| Formula | Case | Theory | Remark | ¹⁷O quadrupolar coupling constant C_Q [MHz] |
|---|---|---|---|---|
| amorphous In-Ga-Zn oxide (In:Ga:Zn = 2:1:3) | O atom (bonded to 3 In and 1 Zn; 3.84 Å from the defect) at interstitial H (charge -1; as H on metal; nearest metals Zn at 1.7 Å, Zn at 1.9 Å, Zn at 2.5 Å, Zn at 2.8 Å and Zn at 3.1 Å) | HSE06 on r²SCAN geometries | such values missed their lab check; a learned potential made the glass; usually not the lowest form at this charge; includes a lasting rearrangement of the glass | -2.89 |